crystal & symmetry & system & observed & theory & remark & result \\
\hline
tetragonal WTa$_2$Pt & P4/mmm & - & - & rev-vdW-DF2 & - & calculated E$_{gap}$ 0.0 eV \\
Ga6AlP3Sb4 & R3m & - & - & LDA & doubtful: it includes the strain energy of another functional's geometry & formation energy -0.2 eV per atom \\
hexagonal manganese diselenide & P6$_3$/mmc & constrained to the VSe$_2$ lattice & MnSe2 (P-3m1): saturation moment per atom = 1.3 μB (monolayer, film, approximate, MBE-grown on GaSe-seeded GaAs) & optB88-vdW & - & net magnetic moment μ 0.7 μ_B/atom \\
KNa2SbSe3S & Cm & - & - & PBEsol & - & aggregate shear-wave velocity V$_S$ 1.676 km s⁻¹; θ$_D$ from elastic constants 184.7 K \\